Computed values

At the r²SCAN level, As4Mg3Sb2 (space group P-43m, #215) shows an E_f of -0.21 eV/atom.
At the PBE level, AsBa2BiCd2F2 (space group P4mm, #99) (1 + 1 superlattice) shows an electron effective mass m* of 0.20 m_0.